First-principles data

Crystal, Case, Theory, Effective coordination number of Y, Mean bond length of Y [Å], Effective coordination number of Zr, Mean bond length of Zr [Å], Effective coordination number of O, Mean bond length of O [Å]
tetragonal (P42/nmc) ZrO2 with Y on 12.5% of the cation sites and compensating vacancies on 3.12% of the O sites, "clamped to the polar phase's (001) plane at -2% biaxial strain, in its own lowest orientation, one quasi-random Zr28Y4O62 cell", r2SCAN+rVV10, 7.8, 2.322, 6.8, 2.151, 3.5, 2.168